Computed values

r2SCAN+rVV10 run on AlN(10-10), with one NH2 on each top Al and one H on each top N, band of the symmetric C-H stretch of CH3 bonded to N (one mode per cell) at the reacting site after the step N-H* + Hf(NEtMe)4 → N-Hf(NEtMe)3* + HNEtMe, 0.9 nm² cell (remark: noisy force constants; the product may have lower forms) finished: longitudinal Cartesian force constant between the bonded atoms = 26.5 eV/Å²